{"formula": "gaseous Ni(Me-amd)2", "case": "name: bis(N,N'-dimethylacetamidinato)nickel", "xc": "PBE0-D3(BJ)//ωB97X-D3(BJ)", "relative electronic energy of the triplet (singlet = 0) [eV]": 0.21}